Relaxed structures from a DFT study of Mn substituting for Si at the (103)[010] symmetric tilt grain boundary in C11b MoSi2

They can include metastable forms and reference structures, such as a clean host or a free molecule. Learned potentials proposed many of the starting structures, and made any amorphous part.

A periodic cell (MnMo60Si119, net moment 4 μB), relaxed in r2SCAN with the first 15 atoms held:
180
Lattice="8.0044 6.1925 0 -8.0044 6.1925 0 0 0 24.2458" pbc="T T T"
Si -2.401 2.335 0
Si 0.8 2.334 0
Mo -4.002 4.344 0
Mo -0.8 4.344 0
Mo 2.401 4.343 0
Mo 5.603 4.344 0
Si -5.603 6.363 0
Si -2.401 6.364 0
Si 0.8 6.364 0
Si 4.002 6.364 0
Si 7.204 6.364 0
Si -4.002 8.527 0
Si -0.8 8.527 0
Si 2.401 8.527 0
Mo 0.8 10.536 0
Mo -0.773 1.862 2.02
Si -2.387 3.918 2.02
Si 0.814 3.918 2.02
Si 4.016 3.918 2.02
Si -7.189 5.998 2.019
Si -3.987 5.997 2.019
Si -0.786 5.997 2.019
Si 2.416 5.998 2.019
Si 5.618 5.998 2.019
Mo -5.576 8.055 2.019
Mo -2.374 8.055 2.019
Mo 0.828 8.055 2.019
Mo 4.03 8.055 2.02
Si -0.787 10.111 2.02
Si 2.416 10.11 2.02
Si 0.815 1.439 4.03
Mo -5.588 5.582 4.036
Mo -2.386 5.582 4.036
Mo 0.814 5.582 4.037
Mo 4.016 5.582 4.036
Si -3.988 7.631 4.029
Si -0.786 7.632 4.028
Si 2.416 7.631 4.03
Si 5.618 7.632 4.03
Mo -0.786 11.775 4.037
Si -3.986 3.524 4.054
Si -0.785 3.525 4.055
Si 2.416 3.524 4.054
Si -2.387 9.717 4.054
Si 0.816 9.717 4.054
Si -3.986 5.155 6.046
Si -0.787 5.157 6.05
Si 2.413 5.155 6.046
Si 5.616 5.154 6.046
Si 0.815 11.347 6.046
Si -0.786 1.044 6.078
Mo -2.387 3.101 6.059
Mo 0.812 3.101 6.059
Si -5.59 7.237 6.077
Si -2.386 7.238 6.076
Si 0.813 7.239 6.076
Si 4.017 7.237 6.077
Mo -3.993 9.292 6.054
Mo -0.787 9.291 6.055
Mo 2.418 9.292 6.055
Si -0.788 2.672 8.071
Si 2.411 2.675 8.07
Si -5.584 4.762 8.09
Si -2.389 4.762 8.096
Si 0.812 4.763 8.095
Si 4.007 4.762 8.089
Mo -7.191 6.81 8.081
Mo -3.988 6.811 8.077
Mo -0.788 6.821 8.088
Mo 2.411 6.813 8.077
Mo 5.615 6.811 8.08
Si -2.39 8.868 8.069
Si 0.812 8.869 8.07
Si 4.016 8.867 8.07
Si -0.789 10.944 8.086
Si -2.387 2.282 10.102
Si 0.807 2.281 10.102
Mo -3.983 4.339 10.105
Mo -0.783 4.34 10.098
Mo 2.414 4.339 10.102
Mo 5.587 4.345 10.057
Si -5.585 6.396 10.103
Si -2.387 6.401 10.106
Si 0.805 6.401 10.106
Si 4.003 6.396 10.102
Si 7.212 6.366 10.127
Si -3.992 8.475 10.1
Si -0.793 8.516 10.143
Si 2.409 8.475 10.102
Mo 0.84 10.538 10.063
Mo -0.8 1.878 12.123
Mo 2.401 1.864 12.123
Si -2.404 3.875 12.124
Si 0.803 3.875 12.122
Si 4.032 3.865 12.12
Si -3.997 6.034 12.124
Si -0.8 6.034 12.123
Si 2.397 6.034 12.122
Si -7.191 6.058 12.125
Si 5.591 6.058 12.121
Mo -2.416 8.027 12.123
Mo 0.816 8.027 12.123
Mo 4.004 8.057 12.123
Si 2.372 10.057 12.125
Mn -0.799 10.255 12.123
Si -2.406 2.281 14.144
Si 0.788 2.282 14.144
Mo -4.013 4.339 14.144
Mo -0.816 4.34 14.148
Mo 2.384 4.339 14.141
Si -5.602 6.397 14.144
Si -2.405 6.402 14.14
Si 0.787 6.401 14.139
Si 3.985 6.396 14.143
Si 7.197 6.366 14.118
Si -4.008 8.476 14.144
Si -0.807 8.516 14.103
Si 2.392 8.475 14.146
Mo 5.565 4.346 14.182
Mo 0.818 10.537 14.189
Si 0.789 4.762 16.15
Mo 0.79 0.619 16.166
Si -0.812 2.672 16.175
Si 2.388 2.675 16.175
Si -5.606 4.762 16.157
Si -2.411 4.763 16.15
Si 3.985 4.762 16.156
Mo -4.011 6.813 16.169
Mo -0.811 6.821 16.158
Mo 2.388 6.811 16.169
Mo 5.591 6.81 16.166
Si -2.411 8.869 16.176
Si 0.79 8.869 16.177
Si 3.993 8.867 16.176
Si -0.811 10.944 16.159
Si -0.814 1.044 18.168
Mo -2.412 3.101 18.187
Mo 0.787 3.101 18.187
Mo 3.987 3.1 18.191
Si -4.013 5.155 18.2
Si -0.814 5.157 18.196
Si 2.386 5.155 18.2
Si 5.589 5.154 18.2
Si -5.617 7.237 18.169
Si -2.413 7.239 18.17
Si 0.786 7.239 18.17
Si 3.99 7.237 18.169
Mo -0.813 9.291 18.191
Mo 2.393 9.292 18.192
Si 0.789 11.347 18.2
Si 0.786 1.439 20.216
Si -4.016 3.524 20.192
Si -0.815 3.525 20.191
Si 2.386 3.524 20.192
Mo -5.617 5.582 20.209
Mo -2.415 5.582 20.209
Mo 0.785 5.582 20.209
Mo 3.987 5.582 20.21
Mo 7.19 5.582 20.209
Si -4.016 7.631 20.216
Si -0.814 7.632 20.218
Si 2.388 7.631 20.216
Si 5.589 7.632 20.216
Si -2.417 9.717 20.192
Si 0.786 9.717 20.192
Mo -0.828 1.862 22.226
Mo 2.374 1.862 22.226
Si -2.415 3.918 22.226
Si 0.786 3.918 22.226
Si 3.988 3.918 22.226
Si -7.218 5.998 22.227
Si -4.016 5.998 22.227
Si -0.815 5.997 22.227
Si 2.387 5.997 22.227
Si 5.588 5.997 22.227
Mo -2.429 8.055 22.227
Mo 0.773 8.055 22.227
Mo 3.975 8.055 22.226
Si -0.814 10.111 22.226
Si 2.388 10.11 22.226

A periodic cell (MnMo60Si119, net moment 3.8 μB), relaxed in r2SCAN with the first 15 atoms held:
180
Lattice="8.0044 6.1925 0 -8.0044 6.1925 0 0 0 24.2458" pbc="T T T"
Si -2.401 2.335 0
Si 0.8 2.334 0
Mo -4.002 4.344 0
Mo -0.8 4.344 0
Mo 2.401 4.343 0
Mo 5.603 4.344 0
Si -5.603 6.363 0
Si -2.401 6.364 0
Si 0.8 6.364 0
Si 4.002 6.364 0
Si 7.204 6.364 0
Si -4.002 8.527 0
Si -0.8 8.527 0
Si 2.401 8.527 0
Mo 0.8 10.536 0
Mo -0.759 1.862 2.02
Si -2.381 3.918 2.02
Si 0.821 3.918 2.02
Si 4.023 3.918 2.02
Si -7.182 5.997 2.019
Si -3.98 5.997 2.019
Si -0.778 5.997 2.019
Si 2.423 5.997 2.019
Si 5.626 5.997 2.019
Mo -5.562 8.054 2.019
Mo -2.36 8.055 2.02
Mo 0.842 8.054 2.02
Mo 4.043 8.055 2.02
Si -0.78 10.111 2.02
Si 2.422 10.11 2.02
Si 0.822 1.439 4.03
Mo -5.581 5.581 4.038
Mo -2.379 5.582 4.036
Mo 0.824 5.581 4.038
Mo 4.024 5.582 4.037
Si -3.98 7.631 4.029
Si -0.778 7.632 4.029
Si 2.424 7.632 4.03
Si 5.625 7.632 4.03
Mo -0.777 11.774 4.037
Si -3.979 3.525 4.054
Si -0.777 3.525 4.054
Si 2.425 3.524 4.054
Si -2.378 9.717 4.054
Si 0.824 9.716 4.054
Si -3.98 5.154 6.048
Si -0.778 5.155 6.047
Si 2.425 5.155 6.047
Si 5.625 5.154 6.049
Si 0.821 11.347 6.048
Si -0.778 1.046 6.075
Mo -2.38 3.102 6.057
Mo 0.822 3.099 6.059
Si -5.581 7.237 6.075
Si -2.379 7.237 6.076
Si 0.823 7.237 6.075
Si 4.025 7.239 6.075
Mo -3.983 9.291 6.057
Mo -0.777 9.291 6.058
Mo 2.421 9.291 6.059
Si -0.785 2.678 8.072
Si 2.421 2.676 8.07
Si -5.584 4.761 8.094
Si -2.381 4.761 8.093
Si 0.821 4.761 8.092
Si 4.023 4.754 8.096
Mo -7.187 6.81 8.086
Mo -3.983 6.81 8.078
Mo -0.779 6.812 8.077
Mo 2.424 6.813 8.085
Mo 5.624 6.813 8.073
Si -2.382 8.865 8.068
Si 0.821 8.869 8.07
Si 4.028 8.871 8.072
Si -0.783 10.948 8.097
Si -2.385 2.266 10.133
Si 0.822 2.289 10.097
Mo -3.969 4.347 10.091
Mo -0.769 4.349 10.092
Mo 2.429 4.333 10.1
Si -5.586 6.394 10.109
Si -2.384 6.392 10.103
Si 0.818 6.395 10.108
Si 4.021 6.401 10.099
Si 7.216 6.401 10.104
Si -3.992 8.468 10.106
Si -0.781 8.469 10.108
Si 2.412 8.483 10.097
Mo -2.378 10.502 10.089
Mo 0.829 10.526 10.111
Mo -0.755 1.931 12.123
Si -2.401 3.887 12.123
Si 0.793 3.874 12.12
Si 4.004 3.889 12.122
Si -4.001 6.028 12.122
Si -0.8 6.028 12.123
Si 2.424 6.05 12.12
Mn 5.604 6.011 12.123
Si -7.225 6.05 12.125
Mo -2.401 8.03 12.123
Mo -5.594 8.053 12.122
Mo 0.792 8.052 12.124
Mo 3.958 8.124 12.123
Si -0.802 10.081 12.123
Si 2.409 10.066 12.126
Si -2.417 2.267 14.113
Si 0.79 2.291 14.148
Mo 2.374 4.334 14.135
Si -5.62 6.395 14.138
Si -2.418 6.392 14.143
Si 0.784 6.394 14.137
Si 3.991 6.401 14.142
Si 7.186 6.401 14.146
Si -4.021 8.469 14.138
Si -0.81 8.468 14.139
Si 2.38 8.482 14.149
Mo 0.774 10.526 14.146
Mo -4.032 4.349 14.154
Mo -0.832 4.347 14.154
Mo -2.423 10.503 14.156
Si 3.985 4.756 16.149
Si -0.821 10.947 16.15
Mo 0.778 0.621 16.161
Si -0.826 2.678 16.174
Si 2.382 2.677 16.175
Si -5.623 4.762 16.153
Si -2.421 4.761 16.153
Si 0.782 4.761 16.151
Mo -4.023 6.812 16.169
Mo -0.819 6.81 16.168
Mo 2.385 6.81 16.16
Mo 5.582 6.813 16.173
Si -2.42 8.865 16.178
Si 0.781 8.869 16.176
Si 3.987 8.871 16.174
Si -0.823 1.047 18.171
Mo -2.422 3.102 18.189
Mo 0.781 3.099 18.186
Mo 3.979 3.099 18.188
Si -4.024 5.155 18.198
Si -0.822 5.155 18.198
Si 2.381 5.155 18.198
Si 5.581 5.154 18.197
Si -5.625 7.237 18.171
Si -2.423 7.237 18.17
Si 0.779 7.237 18.17
Si 3.981 7.239 18.17
Mo -0.819 9.292 18.189
Mo 2.38 9.291 18.187
Si 0.777 11.347 18.198
Si 0.778 1.44 20.216
Si -4.026 3.525 20.192
Si -0.823 3.525 20.192
Si 2.378 3.524 20.192
Mo -5.626 5.581 20.208
Mo -2.424 5.582 20.21
Mo 0.779 5.581 20.208
Mo 3.979 5.582 20.209
Mo 7.182 5.582 20.208
Si -4.024 7.632 20.216
Si -0.822 7.632 20.216
Si 2.379 7.632 20.216
Si 5.581 7.632 20.216
Si -2.425 9.717 20.191
Si 0.777 9.716 20.192
Mo -0.842 1.862 22.226
Mo 2.359 1.862 22.226
Si -2.422 3.918 22.226
Si 0.78 3.918 22.226
Si 3.982 3.918 22.226
Si -7.226 5.998 22.227
Si -4.024 5.998 22.227
Si -0.822 5.997 22.227
Si 2.379 5.997 22.227
Si 5.581 5.998 22.227
Mo -2.443 8.055 22.226
Mo 0.759 8.055 22.226
Mo 3.96 8.055 22.226
Si -0.821 10.111 22.226
Si 2.381 10.11 22.226

A periodic cell (MnMo60Si119, net moment 4.4 μB), relaxed in r2SCAN with the first 15 atoms held:
180
Lattice="8.0044 6.1925 0 -8.0044 6.1925 0 0 0 24.2458" pbc="T T T"
Si -2.401 2.335 0
Si 0.8 2.334 0
Mo -4.002 4.344 0
Mo -0.8 4.344 0
Mo 2.401 4.343 0
Mo 5.603 4.344 0
Si -5.603 6.363 0
Si -2.401 6.364 0
Si 0.8 6.364 0
Si 4.002 6.364 0
Si 7.204 6.364 0
Si -4.002 8.527 0
Si -0.8 8.527 0
Si 2.401 8.527 0
Mo 0.8 10.536 0
Mo -0.778 1.859 2.017
Si -2.39 3.915 2.022
Si 0.812 3.915 2.022
Si 4.014 3.915 2.022
Si -7.192 5.994 2.02
Si -3.99 5.994 2.02
Si -0.788 5.993 2.02
Si 2.413 5.994 2.02
Si 5.616 5.995 2.021
Mo -5.58 8.052 2.015
Mo -2.378 8.052 2.017
Mo 0.823 8.052 2.016
Mo 4.026 8.052 2.017
Si -0.79 10.108 2.022
Si 2.413 10.107 2.022
Si 0.812 1.435 4.031
Mo -5.593 5.577 4.031
Mo -2.389 5.576 4.032
Mo 0.815 5.577 4.031
Mo 4.016 5.579 4.035
Si -3.99 7.627 4.03
Si -0.788 7.627 4.03
Si 2.413 7.627 4.031
Si 5.615 7.63 4.034
Mo -0.789 11.772 4.035
Si -3.989 3.521 4.057
Si -0.788 3.521 4.057
Si 2.415 3.519 4.055
Si -2.388 9.713 4.056
Si 0.812 9.712 4.055
Si 2.414 5.149 6.049
Si 0.811 11.342 6.048
Si -0.786 1.041 6.078
Mo -2.39 3.102 6.068
Mo 0.813 3.094 6.053
Si -0.79 5.15 6.054
Si 5.615 5.149 6.051
Si -3.989 5.15 6.053
Si -5.591 7.23 6.074
Si -2.389 7.231 6.071
Si 0.813 7.229 6.075
Si 4.012 7.233 6.079
Mo -3.99 9.291 6.055
Mo -0.79 9.291 6.055
Mo 2.411 9.286 6.053
Mo -4.021 6.814 8.042
Mo -0.76 6.813 8.043
Si -0.788 2.674 8.072
Si 2.416 2.671 8.073
Si -5.596 4.749 8.09
Si 0.814 4.749 8.09
Si -2.392 4.789 8.136
Si 4.016 4.754 8.094
Mo -7.193 6.803 8.081
Mo 2.411 6.801 8.082
Mo 5.614 6.807 8.075
Si -2.39 8.838 8.089
Si 0.806 8.863 8.074
Si 4.01 8.866 8.072
Si -0.793 10.947 8.093
Si -2.394 2.275 10.096
Si 0.823 2.272 10.1
Mo -4.041 4.273 10.099
Mo -0.736 4.275 10.102
Mo 2.428 4.34 10.106
Mo 5.622 4.363 10.104
Si -5.558 6.393 10.106
Si 0.771 6.392 10.108
Si 4.006 6.399 10.102
Si 7.217 6.4 10.101
Si -3.962 8.462 10.122
Si -0.825 8.461 10.121
Si 2.396 8.463 10.099
Mo 0.807 10.533 10.104
Mn -2.395 6.378 10.168
Mo -0.804 1.863 12.13
Mo 2.391 1.871 12.137
Si -2.401 3.895 12.104
Si 0.801 3.876 12.122
Si 3.999 3.887 12.124
Si -7.202 6.046 12.115
Si 2.396 6.045 12.117
Si 5.602 6.042 12.124
Si -3.977 6.069 12.115
Si -0.829 6.066 12.117
Mo 0.805 8.063 12.136
Mo 4.002 8.055 12.13
Si -0.802 10.079 12.123
Si 2.397 10.067 12.118
Mo -2.405 8.12 12.195
Si -2.412 2.293 14.136
Si 0.785 2.296 14.141
Mo -4.01 4.356 14.136
Mo -0.829 4.355 14.142
Mo 2.373 4.354 14.146
Si -5.612 6.411 14.141
Si 0.785 6.411 14.142
Si 3.99 6.408 14.14
Si 7.191 6.408 14.139
Si 2.393 8.489 14.14
Mo 0.787 10.546 14.143
Mo 5.581 4.361 14.158
Si -2.413 6.421 14.161
Si -4.022 8.495 14.157
Si -0.805 8.495 14.156
Mo 0.785 0.63 16.167
Si -0.816 2.689 16.175
Si 2.383 2.69 16.18
Si -5.614 4.774 16.15
Si -2.415 4.774 16.153
Si 0.784 4.774 16.152
Si 3.987 4.775 16.155
Mo -4.02 6.824 16.176
Mo -0.811 6.825 16.177
Mo 2.388 6.824 16.167
Mo 5.589 6.826 16.17
Si -2.416 8.883 16.183
Si 0.79 8.883 16.18
Si 3.99 8.881 16.175
Si -0.814 10.967 16.154
Si -0.816 1.055 18.171
Mo -2.416 3.111 18.186
Mo 0.785 3.11 18.188
Mo 3.986 3.111 18.19
Si -4.017 5.165 18.201
Si -0.815 5.165 18.201
Si 2.385 5.165 18.2
Si 5.588 5.165 18.2
Si -5.619 7.247 18.174
Si -2.416 7.248 18.175
Si 0.787 7.248 18.174
Si 3.988 7.247 18.171
Mo -0.814 9.303 18.19
Mo 2.388 9.302 18.187
Si 0.786 11.357 18.199
Si 0.785 1.446 20.217
Si -4.017 3.532 20.193
Si -0.816 3.532 20.193
Si 2.385 3.532 20.194
Mo -5.619 5.589 20.21
Mo -2.416 5.589 20.21
Mo 0.786 5.589 20.21
Mo 3.987 5.589 20.21
Mo 7.189 5.589 20.209
Si -4.017 7.639 20.218
Si -0.815 7.639 20.218
Si 2.387 7.639 20.218
Si 5.588 7.639 20.217
Si -2.416 9.724 20.194
Si 0.786 9.725 20.194
Mo -0.826 1.867 22.226
Mo 2.376 1.866 22.225
Si -2.414 3.922 22.228
Si 0.787 3.922 22.228
Si 3.989 3.922 22.228
Si -7.217 6.001 22.229
Si -4.016 6.002 22.229
Si -0.814 6.002 22.229
Si 2.388 6.001 22.229
Si 5.59 6.001 22.229
Mo -2.426 8.059 22.226
Mo 0.776 8.059 22.225
Mo 3.977 8.059 22.226
Si -0.813 10.115 22.228
Si 2.389 10.115 22.228

A periodic cell (MnMo60Si119, net moment 4.3 μB), relaxed in r2SCAN with the first 15 atoms held:
180
Lattice="8.0044 6.1925 0 -8.0044 6.1925 0 0 0 24.2458" pbc="T T T"
Si -2.401 2.335 0
Si 0.8 2.334 0
Mo -4.002 4.344 0
Mo -0.8 4.344 0
Mo 2.401 4.343 0
Mo 5.603 4.344 0
Si -5.603 6.363 0
Si -2.401 6.364 0
Si 0.8 6.364 0
Si 4.002 6.364 0
Si 7.204 6.364 0
Si -4.002 8.527 0
Si -0.8 8.527 0
Si 2.401 8.527 0
Mo 0.8 10.536 0
Mo -0.772 1.862 2.017
Si -2.386 3.917 2.021
Si 0.815 3.917 2.022
Si 4.017 3.918 2.022
Si -7.189 5.996 2.02
Si -3.987 5.996 2.019
Si -0.784 5.996 2.02
Si 2.417 5.997 2.02
Si 5.618 5.997 2.02
Mo -5.575 8.054 2.016
Mo -2.373 8.055 2.016
Mo 0.829 8.054 2.017
Mo 4.031 8.055 2.016
Si -0.786 10.11 2.022
Si 2.415 10.11 2.021
Si 0.815 1.439 4.03
Mo -5.591 5.581 4.029
Mo -2.384 5.581 4.03
Mo 0.817 5.582 4.036
Mo 4.017 5.585 4.035
Si -3.988 7.632 4.03
Si -0.786 7.632 4.03
Si 2.416 7.632 4.031
Si 5.618 7.632 4.031
Mo -0.787 11.774 4.036
Si -3.986 3.525 4.054
Si -0.782 3.523 4.056
Si 2.418 3.526 4.055
Si -2.386 9.719 4.055
Si 0.814 9.716 4.056
Mo 4.016 3.107 6.05
Si -3.987 5.153 6.042
Si -0.784 5.157 6.048
Si 0.814 11.349 6.049
Si -0.788 1.045 6.077
Mo -2.385 3.099 6.054
Mo 0.818 3.102 6.061
Si 2.421 5.157 6.056
Si 5.613 5.156 6.056
Si -5.59 7.237 6.07
Si -2.385 7.237 6.07
Si 0.818 7.238 6.077
Si 4.018 7.238 6.079
Mo -0.79 9.294 6.061
Mo 2.412 9.291 6.054
Mo -3.989 6.775 8.029
Mo 0.803 0.623 8.075
Si -0.785 2.68 8.074
Si 2.433 2.666 8.084
Si 4.015 4.745 8.129
Si -5.592 4.761 8.09
Si -2.385 4.761 8.089
Si 0.816 4.766 8.096
Mo -0.777 6.818 8.075
Mo 2.42 6.821 8.081
Mo 5.611 6.819 8.081
Si -2.408 8.859 8.085
Si 0.812 8.873 8.074
Si 4.016 8.875 8.069
Si -0.79 10.958 8.096
Si -2.389 2.294 10.102
Si 0.837 2.297 10.108
Mo -3.98 4.337 10.107
Mo -0.795 4.35 10.094
Mo 2.368 4.415 10.134
Mo 5.67 4.413 10.135
Si -5.568 6.428 10.094
Si -2.416 6.43 10.092
Si 0.804 6.42 10.106
Si 4.013 6.421 10.11
Si 7.222 6.419 10.107
Mn -3.994 8.492 10.074
Si -0.817 8.49 10.109
Si 2.412 8.487 10.102
Mo 0.835 10.544 10.098
Mo -0.803 1.877 12.127
Si 4.007 3.827 12.105
Si -2.403 3.884 12.12
Si 0.776 3.882 12.128
Si -7.202 6.04 12.12
Si -0.802 6.042 12.117
Si -4.002 6.068 12.108
Si 2.398 6.061 12.126
Si 5.608 6.057 12.129
Mo 0.802 8.07 12.127
Mo 4.003 8.07 12.131
Si -0.779 10.075 12.132
Si 2.405 10.077 12.122
Mo 2.366 1.857 12.175
Mo -2.366 8.05 12.175
Si -2.411 2.294 14.143
Si 0.796 2.283 14.147
Mo -0.811 4.346 14.144
Mo 2.398 4.347 14.144
Si -5.614 6.398 14.144
Si -2.413 6.398 14.143
Si 0.793 6.402 14.138
Si 3.992 6.402 14.139
Si 7.191 6.401 14.14
Si -0.814 8.476 14.149
Si 2.389 8.486 14.144
Mo 0.773 10.538 14.149
Mo -4.023 4.345 14.151
Mo 5.575 4.346 14.151
Si -4.011 8.475 14.161
Mo 0.785 0.624 16.172
Si -0.813 2.681 16.178
Si 2.388 2.681 16.18
Si -5.615 4.768 16.156
Si -2.415 4.768 16.156
Si 0.791 4.766 16.151
Si 3.99 4.762 16.151
Mo -4.015 6.812 16.175
Mo -0.81 6.816 16.172
Mo 2.389 6.817 16.166
Mo 5.589 6.818 16.167
Si -2.414 8.873 16.181
Si 0.787 8.874 16.18
Si 3.989 8.875 16.176
Si -0.815 10.958 16.153
Si -0.815 1.049 18.172
Mo -2.414 3.103 18.189
Mo 0.787 3.104 18.188
Mo 3.988 3.105 18.189
Si -4.017 5.158 18.202
Si -0.814 5.158 18.2
Si 2.387 5.159 18.199
Si 5.587 5.159 18.2
Si -5.618 7.241 18.173
Si -2.416 7.24 18.173
Si 0.786 7.241 18.172
Si 3.987 7.243 18.171
Mo -0.814 9.297 18.189
Mo 2.387 9.296 18.189
Si 0.784 11.351 18.201
Si 0.785 1.442 20.218
Si -4.018 3.528 20.194
Si -0.817 3.528 20.194
Si 2.385 3.527 20.193
Mo -5.619 5.584 20.211
Mo -2.416 5.584 20.211
Mo 0.786 5.585 20.21
Mo 3.987 5.585 20.209
Mo 7.189 5.585 20.21
Si -4.017 7.635 20.218
Si -0.816 7.635 20.218
Si 2.386 7.635 20.217
Si 5.588 7.635 20.217
Si -2.417 9.72 20.194
Si 0.785 9.72 20.194
Mo -0.83 1.864 22.226
Mo 2.372 1.864 22.226
Si -2.416 3.92 22.228
Si 0.786 3.92 22.228
Si 3.988 3.92 22.228
Si -7.219 5.999 22.229
Si -4.017 5.999 22.229
Si -0.816 5.999 22.229
Si 2.386 5.999 22.229
Si 5.588 5.999 22.229
Mo -2.431 8.057 22.227
Mo 0.771 8.056 22.226
Mo 3.973 8.056 22.226
Si -0.815 10.112 22.228
Si 2.387 10.112 22.228

A slab (MnMo60Si119, net moment 3.8 μB), relaxed in r2SCAN with the first 15 atoms held:
180
Lattice="8.0044 6.1925 0 -8.0044 6.1925 0 0 0 35.27" pbc="T T F"
Si -2.403 2.334 18.648
Si 0.799 2.334 18.648
Mo -4.004 4.343 18.646
Mo -0.802 4.343 18.646
Mo 2.4 4.343 18.646
Mo 5.601 4.343 18.646
Si -5.604 6.364 18.648
Si -2.403 6.364 18.648
Si 0.799 6.364 18.648
Si 4 6.364 18.648
Si 7.202 6.364 18.648
Si -4.004 8.526 18.648
Si -0.802 8.526 18.648
Si 2.4 8.526 18.648
Mo 0.799 10.535 18.646
Mn -0.801 10.334 6.297
Si -2.368 3.846 6.495
Si 0.771 3.85 6.496
Si 4.099 3.854 6.508
Si -0.799 6.024 6.548
Si -7.083 6.075 6.537
Si 5.488 6.075 6.541
Si 2.307 10.047 6.508
Mo -0.797 1.764 6.593
Si -4.003 6.088 6.586
Si 2.402 6.087 6.584
Mo -5.583 8.046 6.621
Mo -2.377 8.024 6.606
Mo 0.778 8.025 6.606
Mo 3.985 8.045 6.621
Si -2.387 2.255 8.504
Si 0.788 2.256 8.505
Mo -0.8 4.343 8.531
Mo -4.003 4.359 8.501
Mo 2.403 4.359 8.503
Si -2.376 6.415 8.541
Si 0.777 6.416 8.541
Si 7.206 6.356 8.502
Si -3.991 8.469 8.53
Si -0.8 8.518 8.482
Si 2.392 8.469 8.529
Mo 5.584 4.352 8.582
Si -5.598 6.42 8.553
Si 3.998 6.419 8.553
Mo 0.822 10.544 8.581
Si -5.6 4.765 10.538
Si -2.401 4.765 10.537
Si 0.802 4.765 10.538
Si 4.001 4.765 10.539
Si -0.799 10.959 10.549
Mo 0.803 0.633 10.582
Si -0.8 2.679 10.559
Si 2.401 2.687 10.563
Mo -3.996 6.818 10.584
Mo -0.8 6.823 10.58
Mo 2.397 6.818 10.584
Mo 5.602 6.826 10.582
Si -2.394 8.881 10.569
Si 0.794 8.881 10.569
Si 4.004 8.88 10.563
Si -0.799 1.045 12.569
Mo -2.4 3.102 12.586
Mo 0.801 3.102 12.586
Mo 3.999 3.103 12.591
Si -4.001 5.159 12.593
Si -0.8 5.158 12.589
Si 2.401 5.159 12.593
Si 5.603 5.159 12.594
Si -5.602 7.238 12.567
Si -2.4 7.24 12.573
Si 0.801 7.24 12.572
Si 4.003 7.238 12.567
Mo -0.8 9.294 12.598
Mo 2.405 9.295 12.59
Si 0.802 11.352 12.594
Si 0.801 1.441 14.615
Si -4.001 3.525 14.589
Si -0.8 3.526 14.588
Si 2.402 3.526 14.589
Mo -5.602 5.583 14.613
Mo -2.4 5.582 14.614
Mo 0.8 5.582 14.614
Mo 4.002 5.583 14.613
Mo 7.205 5.583 14.614
Si -4.003 7.633 14.616
Si -0.8 7.633 14.618
Si 2.402 7.633 14.616
Si 5.604 7.633 14.615
Si -2.402 9.718 14.591
Si 0.802 9.718 14.591
Mo -0.799 1.862 16.631
Mo 2.403 1.863 16.63
Si -2.401 3.918 16.625
Si 0.8 3.918 16.625
Si 4.002 3.918 16.626
Si -7.203 5.996 16.627
Si -4.002 5.996 16.627
Si -0.8 5.996 16.628
Si 2.401 5.996 16.627
Si 5.603 5.996 16.627
Mo -2.4 8.054 16.631
Mo 0.803 8.054 16.631
Mo 4.004 8.055 16.63
Si -0.8 10.111 16.626
Si 2.402 10.111 16.626
Mo -0.806 1.863 20.662
Mo 2.396 1.863 20.661
Si -2.405 3.92 20.668
Si 0.797 3.92 20.668
Si 3.999 3.92 20.668
Si -7.208 5.998 20.668
Si -4.006 5.998 20.668
Si -0.804 5.998 20.668
Si 2.398 5.998 20.668
Si 5.6 5.998 20.668
Mo -2.407 8.055 20.662
Mo 0.795 8.055 20.662
Mo 3.997 8.055 20.661
Si -0.804 10.113 20.669
Si 2.398 10.113 20.668
Si 0.797 1.442 22.682
Si -4.006 3.525 22.705
Si -0.804 3.525 22.705
Si 2.398 3.525 22.705
Mo -5.607 5.585 22.683
Mo -2.405 5.585 22.684
Mo 0.797 5.585 22.683
Mo 3.999 5.585 22.683
Mo 7.2 5.585 22.684
Si -4.006 7.635 22.682
Si -0.804 7.635 22.682
Si 2.398 7.635 22.682
Si 5.599 7.635 22.682
Si -2.405 9.718 22.705
Si 0.797 9.718 22.705
Si -0.804 1.055 24.731
Mo -2.405 3.11 24.691
Mo 0.797 3.11 24.691
Mo 3.998 3.11 24.691
Si -4.006 5.169 24.706
Si -0.804 5.169 24.706
Si 2.398 5.169 24.706
Si 5.599 5.169 24.706
Si -5.607 7.247 24.731
Si -2.405 7.247 24.732
Si 0.797 7.247 24.731
Si 3.999 7.247 24.732
Mo -0.804 9.303 24.691
Mo 2.398 9.303 24.691
Si 0.797 11.361 24.706
Mo 0.796 0.642 26.742
Si -0.803 2.7 26.732
Si 2.398 2.7 26.732
Mo -4.007 6.835 26.742
Mo -0.805 6.835 26.742
Mo 2.397 6.835 26.742
Mo 5.599 6.835 26.742
Si -2.404 8.893 26.732
Si 0.797 8.892 26.732
Si 3.999 8.893 26.732
Si -5.606 4.75 26.758
Si -2.404 4.75 26.758
Si 0.798 4.75 26.758
Si 4 4.75 26.758
Si -0.803 10.943 26.758
Si -2.405 2.356 28.693
Si 0.797 2.354 28.695
Mo -4.002 4.315 28.659
Mo -0.8 4.315 28.659
Mo 2.401 4.315 28.659
Si -4.006 8.548 28.693
Si -0.804 8.547 28.694
Si 2.398 8.547 28.694
Mo -2.401 10.507 28.659
Mo 0.801 10.507 28.659
Si -5.607 6.347 28.776
Si -2.403 6.347 28.776
Si 0.798 6.347 28.776
Si 3.999 6.347 28.776
Si 7.202 6.347 28.776
